First-principles data

chlorinated monoclinic HfO₂(1̄11) (2.3 terminal Cl nm⁻², 6.9 bridging Cl nm⁻²), recoil ejection of HfCl from the surface, 15.58 eV recoil along the outward surface normal applied to HfCl as a unit, bridging ligands included, 6 Hf-O, 1 Hf-Cl and 1 Cl-Hf surface bonds, Hf 2.88 Å beneath the topmost atom, 1.31 nm² supercell, T = 0 K, single MD trajectory, fragment taken as the kicked atoms with any ligands carried along, less any that detached by r2SCAN molecular dynamics (remark: may be off, as the trajectory didn't conserve energy well) => rise of the departing fragment (at 344.68 fs) 6.51 Å, rise of the departing fragment (at 392.68 fs) 7.01 Å